First-principles data

Within r2SCAN with HSE06 band edges, a Sr dopant on a Hf site in monoclinic hafnium oxide [P21/c] (remark: a further charge may be stable) is found to have a lowest stable charge of -2 e.

A Zn dopant on an Y site in cubic yttrium oxide (Wyckoff 24d, CN = 6 (O), d_avg = 2.28 Å) was studied in r2SCAN with HSE06 band edges (remark: the carriers may be the host's own; a charge may not be stable; a further charge may be stable; this method missed its lab check), where its lowest stable charge equals -3 e.

Within r2SCAN with HSE06 band edges, interstitial Al in zinc orthostannate [P4122] (remark: a lower state may be missing; a further charge may be stable) is found to have a lowest stable charge of 2 e.

A Ru dopant on a Li site in ferroelectric lithium tantalate was studied in HSE06 (remark: a further charge may be stable), where its lowest stable charge equals -1 e.

Interstitial Ta in beta-silicon nitride was studied in r2SCAN with HSE06 band edges (remark: a lower state may be missing), where its lowest stable charge equals -1 e.

Cu on C's site in 3C-SiC [F-43m] was studied in DD-RSH-CAM (remark: a further charge may be stable; a lower state may be missing; this method missed its lab check), where its lowest stable charge equals 0.00 e.

A Pd dopant on a Ga site in ZB gallium arsenide was studied in r2SCAN with HSE06 band edges (remark: a charge may not be stable; a further charge may be stable), where its lowest stable charge equals -2 e.

Within HSE06, Cd at a substitutional site in diamond cubic silicon (remark: a charge may not be stable) is found to have a lowest stable charge of -2 e.

Within r2SCAN with HSE06 band edges, a Ce dopant on a Zr site in m-zirconia (remark: a further charge may be stable; not checked against measurements) is found to have a lowest stable charge of -1 e.

Within DD-RSH-CAM, interstitial H in ferroelectric lithium niobate [R3c] (remark: a lower state may be missing; the carriers may be the host's own; a charge may not be stable; not checked against measurements) is found to have a lowest stable charge of -1 e.

Within DD-RSH-CAM, Sn on W's site in 2H-WSe2 [P63/mmc] is found to have a lowest stable charge of -2 e.

A Fe dopant on a Mg site in tetragonal magnesium fluoride was studied in r2SCAN with HSE06 band edges (remark: a further charge may be stable; this method missed its lab check), where its lowest stable charge equals -1 e.

Within DD-RSH-CAM, a Ge dopant on an Al site in zincblende aluminum arsenide (remark: a lower state may be missing; a charge may not be stable; a further charge may be stable; this method missed its lab check) is found to have a lowest stable charge of -1 e.

Within r2SCAN with HSE06 band edges, a Fe dopant on a Ga site in beta-gallium oxide [C2/m] (4i Wyckoff site, 6 O neighbours, mean distance 2.00 Å) (remark: a further charge may be stable; this method missed its lab check) is found to have a lowest stable charge of -1 e.

Within HSE06, N on O's site in YAG (Y3Al5O12) [Ia-3d] (remark: a further charge may be stable; not checked against measurements) is found to have a lowest stable charge of -1 e.

Within r2SCAN with HSE06 band edges, interstitial Co in α-aluminum fluoride (remark: a lower state may be missing) is found to have a lowest stable charge of -2 e.

Within DD-RSH-CAM, a W dopant on a Zr site in ordered Hf0.5Zr0.5O2 [P21] (alloy with an ordered atomic arrangement) (remark: the carriers may be the host's own; a charge may not be stable; a further charge may be stable) is found to have a lowest stable charge of -4 e.

Within HSE06, a F dopant on a Sb site in zincblende gallium antimonide is found to have a lowest stable charge of -2 e.

Within DD-RSH-CAM, interstitial Cl in Dy2O3 [Ia-3] (remark: a lower state may be missing; the guest may have taken a host atom's site; this method missed its lab check) is found to have a lowest stable charge of -1 e.

Within DD-RSH-CAM, H at a substitutional site in diamond-cubic germanium (remark: a charge may not be stable; this method missed its lab check) is found to have a lowest stable charge of -3 e.

A La dopant on a Mo site in 3R-molybdenum disulfide was studied in HSE06 (remark: a charge may not be stable; not checked against measurements), where its lowest stable charge equals -3 e.

Within r2SCAN with HSE06 band edges, a Si dopant on an O site in B-niobium pentoxide [C2/c] (site 8f (2 × Nb, mean bond length 1.94 Å)) (remark: a further charge may be stable) is found to have a lowest stable charge of 3 e.

A Ru dopant on an Al site in CuAu-ordered Ga0.5Al0.5As (alloy with an ordered atomic arrangement) was studied in HSE06 (remark: a charge may not be stable), where its lowest stable charge equals -2 e.

An As dopant on a N site in sinoite (disilicon dinitride oxide) was studied in DD-RSH-CAM (remark: a further charge may be stable), where its lowest stable charge equals -2 e.

Within DD-RSH-CAM, a Zn dopant on a Sr site in cubic strontium titanate [Pm-3m] is found to have a lowest stable charge of 0.00 e.

Sn on Y's site in orthorhombic YF3 [Pnma] was studied in HSE06 (remark: the carriers may be the host's own; a charge may not be stable; this method missed its lab check), where its lowest stable charge equals -3 e.

A Li dopant on a Mg site in normal spinel magnesium aluminate was studied in DD-RSH-CAM (remark: a lower state may be missing; a further charge may be stable; this method missed its lab check), where its lowest stable charge equals -1 e.

Cr on Al's site in InAl7N8 [Cm] (an ordered alloy, on the 4b site with 4 N neighbours at a mean 1.89 Å) was studied in r2SCAN with HSE06 band edges (remark: this method missed its lab check), where its lowest stable charge equals -1 e.

An In dopant on a Ca site in calcium fluoride [Fm-3m] was studied in HSE06 (remark: a charge may not be stable; a further charge may be stable; this method missed its lab check), where its lowest stable charge equals -3 e.

Interstitial Ta in BN [F-43m] was studied in r2SCAN with HSE06 band edges (remark: a lower state may be missing), where its lowest stable charge equals -1 e.

Interstitial N in wurtzite cadmium selenide [P63mc] was studied in r2SCAN+rVV10 with HSE06 band edges (remark: a lower state may be missing; a charge may not be stable), where its lowest stable charge equals -1 e.

A Cd dopant on a Ge site in zincblende Ge0.5Si0.5 was studied in DD-RSH-CAM (remark: a charge may not be stable), where its lowest stable charge equals -2 e.